Calculated properties

| compound | system | theory | remark | result |
|---|---|---|---|---|
| tetragonal (P42/nmc) ZrO2 with Se on 1.56% of the anion sites | stress-free, Zr32O63Se cell | LDA | the same calculation in r2SCAN+rVV10 missed its lab check; the tetragonal cell is distorted, and is tetragonal only on average; the cell is held, and may deform if free; linear only in small fields; functionals disagree widely | direction-averaged clamped-strain static permittivity 63.0; smallest principal component of the clamped static dielectric tensor 20.7; intermediate principal value of the clamped static dielectric tensor 54.9; highest principal component of the static clamped-strain permittivity 113.3 |
| m-phase ZrO2 (P21/c) with a tellurium content of 12.5% of all cations | stress-free, one quasi-random Zr28Te4O64 cell | LDA | - | direction-averaged clamped-strain static permittivity 23.3; smallest principal component of the clamped static dielectric tensor 19.8; intermediate principal value of the clamped static dielectric tensor 24.0; highest principal component of the static clamped-strain permittivity 26.1 |
| HfO2 with the monoclinic P21/c structure, Eu acceptors on 12.5% of the cation sublattice, O-site vacancies (3.12%) providing charge compensation | stress-free, one quasi-random Hf28Eu4O62 cell | r2SCAN | - | direction-averaged clamped-strain static permittivity 17.9; smallest principal component of the clamped static dielectric tensor 15.4; intermediate principal value of the clamped static dielectric tensor 18.4; highest principal component of the static clamped-strain permittivity 19.9 |
| polar o-Hf0.5Zr0.5O2 with 18.8% of the cations replaced by Lu and 4.69% of the O sites left vacant as compensation | stress-free, one quasi-random Hf13Zr13Lu6O61 cell | PBEsol | the polar phase is strongly distorted | direction-averaged clamped-strain static permittivity 25.4; static dielectric constant for E ∥ a (long axis), clamped cell 22.2; ε_22(0), electronic plus ionic, at fixed strain 25.8; static dielectric constant along the polar c axis at fixed strain 28.1 |
| rocksalt MgO | (001) film clamped to the lattice of VN, space group I4/mmm, pseudocubic axes a ≤ b, single domain at 0 K and fixed strain | r2SCAN+rVV10 with PBEsol's Born charges and ε∞ | not checked against measurements; r2SCAN+rVV10 misses the rise in permittivity seen in real (Be,Mg)O films | directionally averaged static relative permittivity ε_r 9.10; out-of-plane ε(0) 12.0; a-axis static dielectric constant 7.66; static dielectric tensor component ε_bb 7.66; c-axis static dielectric constant 12.0 |
| Y/Ta-substituted SrTiO3 in the perovskite structure (1 Ti-site Y and 1 Ti-site Ta per 4 f.u.) | lowest arrangement found, stress-free, space group P1, pseudocubic axes a ≤ b ≤ c, single domain at 0 K and fixed strain | r2SCAN+rVV10 with PBEsol's Born charges and ε∞ | this method missed its lab check; the cell is polar, so this may be a frozen ferroelectric's response; omits the quantum motion that keeps real SrTiO3 non-polar | directionally averaged static relative permittivity ε_r 50.4; a-axis static dielectric constant 85.6; static dielectric tensor component ε_bb 32.1; c-axis static dielectric constant 33.5 |
| rs-MgO (16-f.u. supercell, 4 Mg replaced with Be) | one quasi-random cell, (111) film clamped to the lattice of TiN, space group P1, pseudocubic axes a ≤ b ≤ c, single domain at 0 K and fixed strain | PBEsol | the same calculation in r2SCAN+rVV10 missed its lab check; for one orientation of the dopants; r2SCAN+rVV10 misses the rise in permittivity seen in real (Be,Mg)O films | directionally averaged static relative permittivity ε_r 10.4; out-of-plane ε(0) 9.75; a-axis static dielectric constant 9.97; static dielectric tensor component ε_bb 10.4; c-axis static dielectric constant 10.7 |
| tetragonal (P42/nmc) ZrO2 with Si on 18.8% of the cation sites | stress-free, one quasi-random Zr26Si6O64 cell | r2SCAN | the same calculation in r2SCAN+rVV10 missed its lab check; the tetragonal cell is distorted, and is tetragonal only on average | direction-averaged clamped-strain static permittivity 24.6; smallest principal component of the clamped static dielectric tensor 19.9; intermediate principal value of the clamped static dielectric tensor 23.6; highest principal component of the static clamped-strain permittivity 30.5 |
| monoclinic (P21/c) Hf0.5Zr0.5O2 with Ce on 3.12% of the cation sites | stress-free, one quasi-random Zr16Hf15CeO64 cell | PBEsol | - | direction-averaged clamped-strain static permittivity 19.9; smallest principal component of the clamped static dielectric tensor 16.4; intermediate principal value of the clamped static dielectric tensor 20.6; highest principal component of the static clamped-strain permittivity 22.7 |
| monoclinic (P21/c) Hf0.5Zr0.5O2 with Gd on 6.25% of the cation sites and compensating vacancies on 1.56% of the O sites | stress-free, one quasi-random Hf15Zr15Gd2O63 cell | r2SCAN+rVV10 | - | direction-averaged clamped-strain static permittivity 18.2; smallest principal component of the clamped static dielectric tensor 15.4; intermediate principal value of the clamped static dielectric tensor 18.9; highest principal component of the static clamped-strain permittivity 20.4 |
| polar o-ZrO2 with 6.25% of the cations replaced by La and 1.56% of the O sites left vacant as compensation | (111) film at 0% biaxial strain, one quasi-random Zr30La2O63 cell | r2SCAN | not checked against measurements | direction-averaged clamped-strain static permittivity 27.2; ε_zz^S (static, z along the film normal) 27.4; tr(ε_∞)/3 4.98; static dielectric constant for E ∥ a (long axis), clamped cell 23.0; ε_22(0), electronic plus ionic, at fixed strain 28.5; static dielectric constant along the polar c axis at fixed strain 30.0 |
| polar o-ZrO2 with 9.38% of the cations replaced by Sr and 4.69% of the O sites left vacant as compensation | stress-free, one quasi-random Zr29Sr3O61 cell | HSE06 | the polar phase is strongly distorted | direction-averaged clamped-strain static permittivity 26.8; static dielectric constant for E ∥ a (long axis), clamped cell 22.5; ε_22(0), electronic plus ionic, at fixed strain 26.7; static dielectric constant along the polar c axis at fixed strain 31.3 |
| Y/Nb co-substituted Pca2₁ Hf0.5Zr0.5O2 (Y on 12.5% of cation sites, Nb on 12.5% of cation sites) | stress-free, one quasi-random Hf12Zr12Y4Nb4O64 cell | LDA | - | direction-averaged clamped-strain static permittivity 24.8; static dielectric constant for E ∥ a (long axis), clamped cell 21.8; ε_22(0), electronic plus ionic, at fixed strain 27.3; static dielectric constant along the polar c axis at fixed strain 25.3 |
| tetragonal (P42/nmc) ZrO2 with La on 12.5% of the cation sites and compensating vacancies on 3.12% of the O sites, with the dopants clustered on neighbouring sites | stress-free, Zr28La4O62 cell | PBEsol | the same calculation in r2SCAN+rVV10 missed its lab check; the tetragonal cell is distorted, and is tetragonal only on average; the atoms moved further after the cell was relaxed, which leaves some stress | direction-averaged clamped-strain static permittivity 34.1; smallest principal component of the clamped static dielectric tensor 25.5; intermediate principal value of the clamped static dielectric tensor 35.4; highest principal component of the static clamped-strain permittivity 41.4 |
| P42/nmc tetragonal modification of Hf0.25Zr0.75O2 | stress-free, one quasi-random Zr24Hf8O64 cell | r2SCAN | the same calculation in r2SCAN+rVV10 missed its lab check | direction-averaged clamped-strain static permittivity 65.2; smallest principal component of the clamped static dielectric tensor 17.7; intermediate principal value of the clamped static dielectric tensor 87.6; highest principal component of the static clamped-strain permittivity 90.2 |
| oxygen-deficient tetragonal HfO2 (P42/nmc), 1.56% of O sites vacant with no charge compensation | clamped to the polar phase's (001) plane at 0% biaxial strain, in its own lowest orientation, Hf32O63 cell | r2SCAN | the same calculation in r2SCAN+rVV10 missed its lab check; functionals disagree widely | direction-averaged clamped-strain static permittivity 119.2; clamped static out-of-plane κ for a fourfold axis lying in the film plane 176.0; smallest principal component of the clamped static dielectric tensor 16.7; intermediate principal value of the clamped static dielectric tensor 164.8; highest principal component of the static clamped-strain permittivity 176.0 |
| tetragonal Hf0.5Zr0.5O2:Si (P42/nmc, Si at 6.25% of cations) | stress-free, one quasi-random Hf15Zr15Si2O64 cell | LDA | the same calculation in r2SCAN+rVV10 missed its lab check; the tetragonal cell is distorted, and is tetragonal only on average; the cell is held, and may deform if free; functionals disagree widely | direction-averaged clamped-strain static permittivity 58.8; smallest principal component of the clamped static dielectric tensor 20.8; intermediate principal value of the clamped static dielectric tensor 42.2; highest principal component of the static clamped-strain permittivity 113.5 |
| LaScO3 (perovskite) | (111) film at 0% biaxial strain, space group Pnma, pseudocubic axes a ≤ b ≤ c, single domain at 0 K and fixed strain | PBEsol | not checked against measurements; functionals give different space groups | directionally averaged static relative permittivity ε_r 32.4; out-of-plane ε(0) 31.3; a-axis static dielectric constant 32.8; static dielectric tensor component ε_bb 32.2; c-axis static dielectric constant 32.2 |
| Sc+Ta co-substituted HfO2 with the tetragonal P42/nmc structure (cation-site fractions: 12.5% Sc, 12.5% Ta) | stress-free, one quasi-random Hf24Sc4Ta4O64 cell | r2SCAN | the same calculation in r2SCAN+rVV10 missed its lab check; the tetragonal cell is distorted, and is tetragonal only on average | direction-averaged clamped-strain static permittivity 37.5; smallest principal component of the clamped static dielectric tensor 18.1; intermediate principal value of the clamped static dielectric tensor 41.2; highest principal component of the static clamped-strain permittivity 53.2 |
| monoclinic (P21/c) HfO2 with N on 1.56% of the anion sites and F on 1.56% of the anion sites | stress-free, Hf32O62NF cell | r2SCAN | - | direction-averaged clamped-strain static permittivity 17.5; smallest principal component of the clamped static dielectric tensor 14.6; intermediate principal value of the clamped static dielectric tensor 18.2; highest principal component of the static clamped-strain permittivity 19.6 |
| tetragonal (P42/nmc) ZrO2 with Ga on 12.5% of the cation sites and Nb on 12.5% of the cation sites | stress-free, one quasi-random Zr24Ga4Nb4O64 cell | PBEsol | the same calculation in r2SCAN+rVV10 missed its lab check; the tetragonal cell is distorted, and is tetragonal only on average; the cell is held, and may deform if free; linear only in small fields | direction-averaged clamped-strain static permittivity 42.7; smallest principal component of the clamped static dielectric tensor 19.4; intermediate principal value of the clamped static dielectric tensor 49.0; highest principal component of the static clamped-strain permittivity 59.6 |
| perovskite BaTiO3 with 5 Sn for Ti in 8 formula units | one quasi-random cell, stress-free, space group Amm2, pseudocubic axes a ≤ b ≤ c, single domain at 0 K and fixed strain | r2SCAN+rVV10 with PBEsol's Born charges and ε∞ | this method missed its lab check | directionally averaged static relative permittivity ε_r 24.5; a-axis static dielectric constant 26.3; static dielectric tensor component ε_bb 23.6; c-axis static dielectric constant 23.6 |
| tetragonal (P42/nmc) HfO2 co-doped with Al on 12.5% and Ge on 6.25% of the cation sites, with compensating vacancies on 3.12% of the O sites | stress-free, one quasi-random Hf26Al4Ge2O62 cell | LDA | the same calculation in r2SCAN+rVV10 missed its lab check; the tetragonal cell is distorted, and is tetragonal only on average | direction-averaged clamped-strain static permittivity 23.7; smallest principal component of the clamped static dielectric tensor 19.2; intermediate principal value of the clamped static dielectric tensor 24.3; highest principal component of the static clamped-strain permittivity 27.4 |
| anatase-phase TiO2 in which 1 Sc and 1 Ta replace Ti atoms in a cell of 8 formula units | lowest arrangement found, stress-free, space group P-42m, the ideal anatase cell's axes a ≤ b, single domain at 0 K and fixed strain | LDA | the same calculation in r2SCAN+rVV10 missed its lab check | directionally averaged static relative permittivity ε_r 50.6; a-axis static dielectric constant 65.2; static dielectric tensor component ε_bb 65.2; c-axis static dielectric constant 21.5 |